First-principles data

orthorhombic AgCu9 (space group Cmmm), neutral C at an interstitial site, 50-atom cell, Cu-rich by r²SCAN+SOC (remark: doubtful: it includes the strain energy of another functional's geometry) → formation energy 2.2 eV
tetragonal ScZr2InN (space group P4/mmm), neutral Sc vacancy, 30-atom cell, from the pure elements by hybrid DFT (HSE06) (remark: doubtful: it includes the strain energy of another functional's geometry) → formation energy 1.7 eV
Ti2IrNiCu2Al2 (space group P-4m2), neutral Al-on-Ir antisite, 32-atom cell, from the pure elements by SevenNet-l3i5 (machine-learned potential) → formation energy 2.2 eV
orthorhombic Zr2Ru3PdSi3 (space group Amm2), neutral Si vacancy (next to 1 Pd, 6 Ru and 2 Zr), 36-atom cell, from the pure elements by PET-OMat-S (machine-learned potential) → formation energy 2.9 eV
Cs2MgPb (space group Cmcm), neutral Pb-on-Mg antisite, 32-atom cell, from the pure elements by DFT (r2SCAN) → formation energy 0.1 eV
monoclinic Ag2Cu3NiSn2 (space group Pm), neutral Ni vacancy, 32-atom cell, from the pure elements by hybrid DFT (HSE06) (remark: doubtful: it includes the strain energy of another functional's geometry) → formation energy 0.6 eV
Nb3Ni (space group Pm-3n), neutral Nb-on-Ni antisite, 32-atom cell, Ni-rich by SevenNet-l3i5 (machine-learned potential) → formation energy 0.8 eV
Pd7Cu (space group Fm-3m), neutral Cu vacancy, 32-atom cell, Pd-rich by hybrid DFT (HSE06) (remark: doubtful: it includes the strain energy of another functional's geometry) → formation energy 1.0 eV
Rb2CoNi2S4 (space group Fmmm), neutral Co vacancy, 36-atom cell, from the pure elements by DFT-PBEsol → formation energy 1.6 eV
CsSc3Cu2Te6 (space group C2/m), neutral Sc vacancy (6-fold site), 36-atom cell, from the pure elements by DFT-PBEsol (remark: doubtful) → formation energy 4.3 eV
monoclinic CdHg5STe5 (space group Cm), neutral interstitial Cd, 36-atom cell, from the pure elements by DFT-PBEsol (remark: doubtful: a label or description may not fit the structure that was computed) → formation energy 0.7 eV
NaTi5Se8 (space group C2/m), neutral Na interstitial, 28-atom cell, from the pure elements by MS0 (remark: doubtful: it includes the strain energy of another functional's geometry) → formation energy -0.4 eV
Cr5MnSi2 (space group P-4m2), neutral Si vacancy, 32-atom cell, from the pure elements by DFT-PBEsol → formation energy 3.9 eV
monoclinic BaPt4Pd8 (space group C2/m), neutral Pd-on-Pt antisite defect, 26-atom cell, from the pure elements by r²SCAN+D3(BJ)-ATM → formation energy 0.3 eV
CuZn2GaSe4 (space group R3m), neutral Ga vacancy, 32-atom cell, from the pure elements by hybrid DFT (HSE06) (remark: doubtful: it includes the strain energy of another functional's geometry) → formation energy 0.0 eV
PdCuAl2 (space group P4/mmm), neutral Cu vacancy, 32-atom cell, from the pure elements by SevenNet-0 (machine-learned potential) (remark: doubtful: it relaxed to a cell whose proportions differ from the given one's by over 8%) → formation energy 0.3 eV
rhombohedral Sb10Se3 (space group R-3m), neutral Sb vacancy (site 3 of 5), 52-atom cell, Sb-rich by MS1 (remark: doubtful: it includes the strain energy of another functional's geometry) → formation energy 2.0 eV
Y2RuPt3Ga4 (space group P-4m2), neutral Ru vacancy, 40-atom cell, from the pure elements by r²SCAN+SOC (remark: doubtful: it includes the strain energy of another functional's geometry) → formation energy 0.4 eV
hexagonal Y3Ir2In4 (space group P-6), neutral Ir-on-Y antisite defect, 27-atom cell, from the pure elements by vdW-DF-cx (remark: doubtful: it includes the strain energy of another functional's geometry) → formation energy 3.6 eV
monoclinic Al2GeSiO7 (space group Cc), neutral O vacancy (site 4 of 7), 44-atom cell, from the pure elements by MACE-MPA-0 (machine-learned potential) → formation energy 5.2 eV
tetragonal Ag9Zn2Al (space group P4/mmm), neutral Ag vacancy (site 1 of 4), 24-atom cell, from the pure elements by DFT-PBEsol → formation energy 0.8 eV
cubic Fe3Ir (space group Fm-3m), neutral Ir vacancy, 32-atom cell, Ir-rich by DFT-PBEsol → formation energy 2.1 eV
rhombohedral HfZr5NbN7 (space group R3m), neutral Hf-on-Zr antisite defect (site 1 of 5), 42-atom cell, from the pure elements by hybrid DFT (HSE06) (remark: doubtful: it includes the strain energy of another functional's geometry) → formation energy 0.2 eV
double perovskite CaHe2ZrF6, neutral He vacancy, 40-atom cell, from the pure elements by r²SCAN+D3(BJ)-ATM → formation energy 0.0 eV